Simulation summary

With DD-RSH-CAM, we obtain for ordered Na₀.₅Li₀.₅ScSe₂ (I4̄, No. 82) a computed energy band gap of 4.30 eV. Calculations on MgHgZn3Te5 (R3m) with PET-MAD-S 1.6 (machine-learned potential) yield a minimum optical phonon frequency ω_min at the Γ point (imaginary modes negative) of 23.01 cm-1, an average κ_L at 300 K of 3.224 W/mK, a lattice thermal conductivity κ_⊥ (normal to c) at 300 K of 4.029 W/mK, a c-axis lattice thermal conductivity at 300 K of 1.615 W/mK and an isotropic average of the lattice thermal conductivity tensor at 300 K in the absence of isotopic disorder of 3.317 W/mK.